Computed values

SrCaSi4 in P-3m1 by r²SCAN -> ab-plane electron-phonon resistivity at 300 K 21.08 uOhm cm, e-ph resistivity at 300 K (I ∥ c) 34.70 uOhm cm, e-ph coupling constant 0.200, electron mean free path (EMFP) at 300 K 18.16 nm
RbCd₅ in P6/mmm, in the unit cell of RbAu₅ by r²SCAN -> ab-plane electron-phonon resistivity at 300 K 36.07 uOhm cm, e-ph resistivity at 300 K (I ∥ c) 12.16 uOhm cm, e-ph coupling constant 0.718, electron mean free path (EMFP) at 300 K 7.015 nm
Nb2WC2 in R3m by r²SCAN -> ab-plane electron-phonon resistivity at 300 K 28.83 uOhm cm, e-ph resistivity at 300 K (I ∥ c) 19.57 uOhm cm, e-ph coupling constant 0.824, electron mean free path (EMFP) at 300 K 3.572 nm
ScPd2In2 in P-3m1 by r²SCAN -> ab-plane electron-phonon resistivity at 300 K 13.71 uOhm cm, e-ph resistivity at 300 K (I ∥ c) 6.257 uOhm cm, e-ph coupling constant 0.194, electron mean free path (EMFP) at 300 K 17.73 nm
ScRh₂Cu in P4/mmm by r²SCAN -> ab-plane electron-phonon resistivity at 300 K 24.90 uOhm cm, e-ph resistivity at 300 K (I ∥ c) 30.75 uOhm cm, e-ph coupling constant 0.470, electron mean free path (EMFP) at 300 K 3.150 nm
CuPt3 in P4/mmm by r²SCAN -> ab-plane electron-phonon resistivity at 300 K 11.82 uOhm cm, e-ph resistivity at 300 K (I ∥ c) 14.35 uOhm cm, e-ph coupling constant 0.514, electron mean free path (EMFP) at 300 K 5.698 nm
Ba2Zn in I4/mmm by PBEsol -> ab-plane electron-phonon resistivity at 300 K 39.52 uOhm cm, e-ph resistivity at 300 K (I ∥ c) 66.59 uOhm cm, e-ph coupling constant 0.566, electron mean free path (EMFP) at 300 K 3.981 nm
Sr2Pt3Sn in R-3m, on the lattice of Sr2Rh3Sn by r²SCAN -> ab-plane electron-phonon resistivity at 300 K 27.55 uOhm cm, e-ph resistivity at 300 K (I ∥ c) 12.56 uOhm cm, e-ph coupling constant 0.433, electron mean free path (EMFP) at 300 K 7.215 nm
Ti₂CGe MAX phase by r²SCAN -> ab-plane electron-phonon resistivity at 300 K 17.04 uOhm cm, e-ph resistivity at 300 K (I ∥ c) 22.67 uOhm cm, e-ph coupling constant 0.362, electron mean free path (EMFP) at 300 K 7.397 nm; vs measured: resistivity = 30 μΩ cm (211 MAX phase, 300 K)
Ca₂Pt₃Cu in R3̄m by r²SCAN -> ab-plane electron-phonon resistivity at 300 K 19.08 uOhm cm, e-ph resistivity at 300 K (I ∥ c) 18.61 uOhm cm, e-ph coupling constant 0.301, electron mean free path (EMFP) at 300 K 8.457 nm
CuAl₅ in P3̄m1, in the unit cell of AgAl₅ by PBEsol -> ab-plane electron-phonon resistivity at 300 K 7.051 uOhm cm, e-ph resistivity at 300 K (I ∥ c) 10.30 uOhm cm, e-ph coupling constant 0.679, electron mean free path (EMFP) at 300 K 9.212 nm
HfTiAsP in P6̄m2 by r²SCAN -> ab-plane electron-phonon resistivity at 300 K 31.43 uOhm cm, e-ph resistivity at 300 K (I ∥ c) 54.19 uOhm cm, e-ph coupling constant 0.188, electron mean free path (EMFP) at 300 K 8.737 nm
Ti₅InAl₄ in P4/mmm by r²SCAN -> ab-plane electron-phonon resistivity at 300 K 14.85 uOhm cm, e-ph resistivity at 300 K (I ∥ c) 65.85 uOhm cm, e-ph coupling constant 0.370, electron mean free path (EMFP) at 300 K 6.098 nm
BaCu₂BP in I4mm by r²SCAN -> ab-plane electron-phonon resistivity at 300 K 46.35 uOhm cm, e-ph resistivity at 300 K (I ∥ c) 150.0 uOhm cm, e-ph coupling constant 0.805, electron mean free path (EMFP) at 300 K 2.827 nm
Mg₃Au₂Ag in P4/mmm, in the unit cell of Mg₃Ir₂Ag by r²SCAN -> ab-plane electron-phonon resistivity at 300 K 3.742 uOhm cm, e-ph resistivity at 300 K (I ∥ c) 4.066 uOhm cm, e-ph coupling constant 0.225, electron mean free path (EMFP) at 300 K 26.48 nm
Pt₂ZnCu₅ in I4/mmm by r²SCAN -> ab-plane electron-phonon resistivity at 300 K 3.378 uOhm cm, e-ph resistivity at 300 K (I ∥ c) 4.179 uOhm cm, e-ph coupling constant 0.106, electron mean free path (EMFP) at 300 K 37.68 nm
Pd₅Mg in P6̄2m by PBEsol -> ab-plane electron-phonon resistivity at 300 K 18.13 uOhm cm, e-ph resistivity at 300 K (I ∥ c) 24.87 uOhm cm, e-ph coupling constant 0.230, electron mean free path (EMFP) at 300 K 8.023 nm
LaPtZnAl₂ in I4mm by r²SCAN -> ab-plane electron-phonon resistivity at 300 K 18.85 uOhm cm, e-ph resistivity at 300 K (I ∥ c) 34.36 uOhm cm, e-ph coupling constant 0.435, electron mean free path (EMFP) at 300 K 6.738 nm
Ba₂SrGa₂ in P3̄m1 by r²SCAN (remark: doubtful) -> ab-plane electron-phonon resistivity at 300 K 109.0 uOhm cm, e-ph resistivity at 300 K (I ∥ c) 136.8 uOhm cm, e-ph coupling constant 0.356, electron mean free path (EMFP) at 300 K 4.712 nm
TaGe₂ in I4/mmm by r²SCAN -> ab-plane electron-phonon resistivity at 300 K 9.185 uOhm cm, e-ph resistivity at 300 K (I ∥ c) 13.57 uOhm cm, e-ph coupling constant 0.284, electron mean free path (EMFP) at 300 K 13.89 nm; vs measured: TaGe2 (P6222): resistivity = 70.5 μΩ cm (298 K)
BaAuSi₂Ge in I4mm by r²SCAN -> ab-plane electron-phonon resistivity at 300 K 14.97 uOhm cm, e-ph resistivity at 300 K (I ∥ c) 97.64 uOhm cm, e-ph coupling constant 0.452, electron mean free path (EMFP) at 300 K 9.784 nm
Ca₂RuZn₃ in R3̄m by r²SCAN -> ab-plane electron-phonon resistivity at 300 K 48.39 uOhm cm, e-ph resistivity at 300 K (I ∥ c) 31.35 uOhm cm, e-ph coupling constant 0.405, electron mean free path (EMFP) at 300 K 6.018 nm
Hf4AlC2As in P-6m2, on the lattice of Hf4SnC2As by PBEsol -> ab-plane electron-phonon resistivity at 300 K 21.30 uOhm cm, e-ph resistivity at 300 K (I ∥ c) 63.15 uOhm cm, e-ph coupling constant 0.400, electron mean free path (EMFP) at 300 K 5.802 nm
BaPd₂P₄ in I4/mmm, in the unit cell of BaNi₂P₄ by r²SCAN -> ab-plane electron-phonon resistivity at 300 K 28.11 uOhm cm, e-ph resistivity at 300 K (I ∥ c) 48.50 uOhm cm, e-ph coupling constant 0.382, electron mean free path (EMFP) at 300 K 8.031 nm